DFT results

1. trigonal ScPt2In2 (#164): PBEsol volume 19.7 Å³ per atom
2. orthorhombic AlSb3O6 (#36): HSE06 least vertical distance from the electrons' band to the next, near its edge, in HSE06, up to 5 eV 0.17 eV
3. monoclinic Ga3AsTeSe2 (#8): G0W0 with spin-orbit coupling calculated band gap 1.13 eV
4. rhombohedral CdIn4As4Se (#160): HSE06+D3 net moment 0.00 μB per atom
5. tetragonal LuIr2Si (#141): r2SCAN spin polarisation of the current, negative for the minority spin 0.00 %, lowest plasma frequency of any direction 2.01 eV, highest plasma frequency of any direction 3.00 eV, resistivity times mean free path 25.7 10⁻¹⁶ Ω m², resistivity times mean free path, along the best axis 21.4 10⁻¹⁶ Ω m², resistivity times mean free path, along the worst axis 43.2 10⁻¹⁶ Ω m²
6. (102) monoclinic AgCuSnTe3 surface (#11): r2SCAN+rVV10 surface energy 0.34 J/m²
7. (102) tetragonal ZnBeTe2 surface (#122): r2SCAN+rVV10 surface energy 0.50 J/m²
8. (100) B2 TiRe surface: r2SCAN surface energy 2.97 J/m²
9. monoclinic LuWO4 (#13): HSE06 calculated least direct gap 1.77 eV, calculated band gap with spin-orbit coupling 1.58 eV
10. tetragonal La3Si2 (#127): r2SCAN (remark: the magnetic order is undecided) net moment 0.15 μB per atom
11. CrGe (P213), transition: Néel: r2SCAN energy of disordered spins above the order 56 meV per spin, share of their size that disordered spins keep 98 %, change of pressure as the spins disorder -0.5 GPa
12. (10-1) monoclinic HfZr3S6 surface (#12): r2SCAN+rVV10 work function 4.06 eV